Rb3Ac3ZrO8 [R-3m] | r²SCAN | formation energy: -2.9 eV per atom
Ga$_{12}$ZnAg$_3$ [No. 123] | r²SCAN | formation energy: 0.1 eV per atom
SnV$_7$ [No. 139] | r²SCAN | formation energy: -0.1 eV per atom
Sn$_4$Co$_8$Y$_3$ [No. 186] | r²SCAN | formation energy: -0.3 eV per atom
AgTaP$_4$O$_{13}$ [No. 19] | r²SCAN | formation energy: -2.3 eV per atom
UPtSe$_4$ [No. 10] | r²SCAN+rVV10 | formation energy: -0.9 eV per atom
Tl3LaPu2Se6 [C2/m] | r²SCAN+rVV10 | formation energy: -1.5 eV per atom
Cd$_2$AgCs$_3$Br$_8$ [No. 164] | r²SCAN+rVV10 | formation energy: -1.4 eV per atom
Ga$_2$Y$_5$Ge [No. 140] | r²SCAN | formation energy: -0.7 eV per atom
Sc4InC2Sb [P-6m2] | r²SCAN | formation energy: -0.8 eV per atom
Ag$_2$As$_2$O$_7$ [No. 12] | r²SCAN | formation energy: -0.9 eV per atom
Ac$_4$TlI$_5$ [No. 12] | r²SCAN+rVV10 | formation energy: -1.3 eV per atom
Hf5AuSb3 [P63/mcm] | r²SCAN | formation energy: -0.6 eV per atom
PuAuBaS$_3$ [No. 63] | r²SCAN | formation energy: -1.7 eV per atom
Ga$_2$ZrGe [No. 139] | r²SCAN | formation energy: -0.4 eV per atom
PtCu$_2$Te$_6$ [No. 162] | r²SCAN+rVV10 | formation energy: -0.2 eV per atom